Calculated properties

| formula | symmetry | functional | elastic constant C44 [GPa] | Poisson's ratio (Hill average) | longitudinal speed of sound in a polycrystal [km/s] | transverse speed of sound in a polycrystal [km/s] | elastic Debye temperature [K] |
|---|---|---|---|---|---|---|---|
| Ag8Cu7Al | P3m1 | PET-OMat-S (machine-learned potential) | 29.81 | 0.363 | 4.005 | 1.858 | 251.6 |